First-principles data

r2SCAN run on BaPdAsO6 (P312) finished: absorption of a small sphere in water (400 to 700 nm) = 4.7 μm²/μm³, absorption of a small sphere in water (700 to 1350 nm) = 6.8 μm²/μm³
r2SCAN run on Mg3Pt2Ga (Ibam) finished: absorption of a small sphere in water (400 to 700 nm) = 22 μm²/μm³, absorption of a small sphere in water (700 to 1350 nm) = 3.5 μm²/μm³
r²SCAN+rVV10 run on Y8Bi3Te4Se (R-3m) finished: absorption of a small sphere in water (400 to 700 nm) = 14 μm²/μm³, absorption of a small sphere in water (700 to 1350 nm) = 16 μm²/μm³
r2SCAN run on Ru2AlSn (P4/mmm) finished: absorption of a small sphere in water (400 to 700 nm) = 13 μm²/μm³, absorption of a small sphere in water (700 to 1350 nm) = 13 μm²/μm³
r2SCAN run on Sr2Zn4AlSn3 (P-4m2) finished: absorption of a small sphere in water (400 to 700 nm) = 10 μm²/μm³, absorption of a small sphere in water (700 to 1350 nm) = 6.5 μm²/μm³
r2SCAN run on CaMg2Ag (P4/nmm) finished: absorption of a small sphere in water (400 to 700 nm) = 22 μm²/μm³, absorption of a small sphere in water (700 to 1350 nm) = 2.7 μm²/μm³
r2SCAN run on LaScAgGa (F-43m) finished: absorption of a small sphere in water (400 to 700 nm) = 15 μm²/μm³, absorption of a small sphere in water (700 to 1350 nm) = 6.1 μm²/μm³
r2SCAN run on Cu5Au4Al (P-1) finished: absorption of a small sphere in water (400 to 700 nm) = 27 μm²/μm³, absorption of a small sphere in water (700 to 1350 nm) = 1.3 μm²/μm³
r2SCAN run on VNi4Cu3 (I4/mmm) finished: absorption of a small sphere in water (400 to 700 nm) = 11 μm²/μm³, absorption of a small sphere in water (700 to 1350 nm) = 2.3 μm²/μm³
r2SCAN run on Au2TiAl (Fm-3m) finished: absorption of a small sphere in water (400 to 700 nm) = 12 μm²/μm³, absorption of a small sphere in water (700 to 1350 nm) = 7.2 μm²/μm³
r2SCAN run on SrRh2Sn (P63/mmc) finished: absorption of a small sphere in water (400 to 700 nm) = 19 μm²/μm³, absorption of a small sphere in water (700 to 1350 nm) = 6.4 μm²/μm³
r2SCAN run on MgNi2Si (P63/mmc) finished: absorption of a small sphere in water (400 to 700 nm) = 24 μm²/μm³, absorption of a small sphere in water (700 to 1350 nm) = 7.5 μm²/μm³